In4PN2Sb (space group P-4m2) by PBEsol+D3(BJ) => formation energy 0.14 eV per atom
Na4GaI5 (space group C2/m) by r2SCAN+rVV10 => formation energy -1.43 eV per atom
TiRu2Pt2Al3 (space group P4mm) by r2SCAN+SOC => formation energy -0.93 eV per atom
CaMoN2 (space group P63/mmc) by optB88-vdW (remark: doubtful: it includes the strain energy of another functional's geometry) => formation energy -1.40 eV per atom
Mg2BeO3 (space group Cc) by r2SCAN+D3(BJ)-ATM => formation energy -2.82 eV per atom
SrPbCu4O4 (space group I-4m2) by MACE-MPA-0 (machine-learned potential) => formation energy -1.12 eV per atom
Mg3Ir2RhGa3 (space group P-62m) by r2SCAN+SOC => formation energy -0.50 eV per atom
Hf4TaNbC6 (space group C2/m) by WC (remark: doubtful: it includes the strain energy of another functional's geometry) => formation energy -0.91 eV per atom
RhPt2Mg3 (space group P4/mmm) by HSE06 => formation energy -0.88 eV per atom
ZnInGaTe4 (space group I-4) by GGA-PBEsol => formation energy -0.33 eV per atom
SnGe (space group Imm2) by HSE06 (remark: doubtful: it includes the strain energy of another functional's geometry) => formation energy 0.03 eV per atom
WB2 (space group Pmmn) by r²SCAN => formation energy -0.36 eV per atom